Calculated properties

rVV10 run on CdHgTe₂ [R3m, No. 160], (112̄0) surface, 9.2 Å film (remark: doubtful: it includes the strain energy of another functional's geometry) finished: surface energy = 0.31 J/m²
LDA run on TlAlPAs [Pm, No. 6], (010) surface, 10.4 Å film finished: ionization potential = 5.34 eV
r²SCAN run on TaS₂, nanosheet finished: work function = 5.19 eV
LDA (VWN) run on 2H-NbS2 [P63/mmc], sheet, 4 layers finished: density of states within about 0.2 eV of the Fermi level = 0.858 states/eV per atom
WC run on CoAl3 [P4/mmm], neutral Co vacancy, 32-atom cell finished: density of states within about 0.4 eV of the Fermi level = 0.494 states/eV per atom
WC run on GeSi₁₅ [Amm2, No. 38], In_Si center (site 4 of 8), 1 in 30 (remark: doubtful) finished: net spin moment of the cell = 0.120 μB, largest spin moment on one atom = 0.023 μB
PBE run on Al₇InP₆As₂ [C2, No. 5] finished: static dielectric constant = 11.1
LDA run on KGaF₄ [I4̄m2, No. 119] finished: hole mass (harmonic mean over directions) = 3.719 m_e
PBE run on α-Sr2VO4 [I4/mmm], (001) surface, 12.8 Å film finished: net magnetic moment = 0.11 μB per atom
r²SCAN run on PtP₂SnSe₆ [C2, No. 5], nanosheet, 1 layer (remark: doubtful: it includes the strain energy of another functional's geometry) finished: formation energy = -0.20 eV per atom
PBE run on AlGa₃Sb₄ [P4̄3m, No. 215], Ge_Sb center, 25% Ge (remark: doubtful) finished: change in volume per atom = -4.899 %
LDA run on TiTaNbC3 [Cm], neutral Nb vacancy, under +0.75% of biaxial strain in the (10-10) plane, 24-atom cell, from the pure elements finished: formation energy = 6.13 eV
PBE run on CuSn₄ [Ccce, No. 68], (110) surface, 5.6 Å film finished: work function = 4.26 eV
PBEsol run on AgAs2 [Pnnm] finished: density of states within about 0.2 eV of the Fermi level = 0.256 states/eV per atom
PBEsol run on GaAlN₂ [P3m1, No. 156], (112̄0) surface, 4.7 Å film finished: mean distance to the nearest neighbour = 1.846 Å, distance between the film's outermost nuclei = 3.274 Å, shortest distance between two atoms = 1.788 Å
HSE06@PBE run on Li₂AgAlN₂ [Pmn2₁, No. 31], (100) surface, 4.8 Å film (remark: doubtful: the cells may differ in a second way, such as a distortion that only some of them made, so their differences needn't come from the stated change) finished: calculated band gap = 1.63 eV
LDA run on Au₃Zn [Pm3̄m, No. 221], (111) surface, 11.6 Å film finished: calculated band gap = 0.00 eV
PBEsol run on RuIr [P4/mmm, No. 123], (110) surface, 11.4 Å film finished: density of states within about 0.2 eV of the Fermi level = 1.182 states/eV per atom
HSE06 run on Mo4STe7 [P3m1], neutral Cu interstitial, 36-atom cell (remark: doubtful: the step to a band edge, which was taken from another method's bands, may not hold here) finished: calculated gap between filled and empty levels = 0.000 eV
PBEsol run on MgYAg [P6̄2m, No. 189], (101̄0) surface, 13.1 Å film finished: surface energy = 1.26 J/m²
PBE run on InAlN₂ [P3m1, No. 156], V_N[0] center (next to 1 Al and 3 In), 36-atom cell finished: mean outward shift of the defect site's first shell of neighbours = -0.061 Å, largest shift of a host atom = 0.251 Å
PBE run on PtNi₆ [C2/m, No. 12], (100) surface, 15.0 Å film (remark: doubtful: it includes the strain energy of another functional's geometry) finished: surface energy = 2.76 J/m²
optB88-vdW run on ZnSnSb₂ [I4̄2d, No. 122], (110) surface, 8.9 Å film (remark: doubtful: it includes the strain energy of another functional's geometry) finished: surface energy = 0.59 J/m²
r²SCAN run on LiMg₂Pt [Fm3̄m, No. 225], (110) surface, 6.8 Å film (remark: doubtful: it includes the strain energy of another functional's geometry) finished: surface energy = 1.11 J/m²